{"formula": "NiHg₂Rb₃F₉", "sg": "P3̄m1", "xc": "r2SCAN+U", "magnetic moment [Bohr magnetons per atom]": 0.00}